Computed values

crystal; symmetry; case; method; result
YNiCuSi2; I-4m2; -; r2SCAN+rVV10; ΔEf -0.77 eV atom⁻¹
LuPb2; I4/mmm; (101) surface, 14.5 Å film; PET-MAD-S 1.6 (machine-learned potential); surface formation energy 0.60 J m-2
B2 NiAl; Pm-3m; Ru substituting for Ni, 1 in 16; HSE06; electronic DOS in a window of about ±0.4 eV centered on the Fermi energy 0.295 states/eV per atom
Nb; Fd-3m; -; HSE06; electronic DOS in a window of about ±0.4 eV centered on the Fermi energy 0.840 states/eV per atom
RhNi4; I4/m; -; PBEsol+DMFT; "largest long-lived d-shell local moment in the paramagnetic state 0.280 μB; max. instantaneous d moment 1.235 μB; m*/m_band 1.905"
ordered AlP0.2As0.2Sb0.6; Imm2; -; r2SCAN; volume 26.1 A^3/atom
(11-20)-oriented Nb4V2Mo3 surface; P-3m1; 4.5 Å thin film; r2SCAN; "average nearest-neighbor distance 2.561 Å; vertical distance between the film's topmost and bottommost nuclei 2.279 Å; minimum interatomic distance 2.546 Å"
(001)-oriented Ta6Cr5Mn surface; Immm; 6.5 Å thin film; HISS; work function φ 4.63 eV